Compound, Space group, System, Method, Calculated electronic band gap [eV]
tetragonal HfTaB2 (110), P4/mmm, 4.7 Å thick film, DFT-r2SCAN, 0.00